Ir2CuAl4 (space group R-3m) by r2SCAN → ρ_calc 9.029 g/cc, average nearest-neighbour interatomic distance 2.503 Å, unit cell dimension a 4.212 Å, unit-cell edge length c 19.97 Å, average distance from the Ir site to its 11 nearest neighbors 2.651 Å
bismuth oxyiodide (BiOI), atomically thin sheet by HSE06@PBE → ionisation energy 6.84 eV
CuCdSn4O6 (space group Pm) by r2SCAN → ρ_calc 5.790 g/cc, average nearest-neighbour interatomic distance 2.087 Å, unit cell dimension a 5.666 Å, length of lattice vector b 3.981 Å, unit-cell edge length c 9.502 Å, lattice parameter β (conventional cell) 92.18 degrees
PtFe3Mn (space group I4mm) by PET-OMat-S (machine-learned potential) → formation energy per atom -0.05 eV/atom
ZnKP (space group P-6m2) by BEEF-vdW → bulk modulus B 36 GPa
AgMoZr2 (space group P4/mmm) by LAK (remark: doubtful: it includes the strain energy of another functional's geometry) → formation energy per atom 0.02 eV/atom
Sn3ZnPt4Ce2 (space group P-4m2), -1.5% biaxial strain parallel to (110) by PBEsol → out-of-plane strain ε_⊥ for the (110) orientation 2.979 %
Pb5S4Se (space group I4/m) by MGGAC → m_e* 0.17 m_e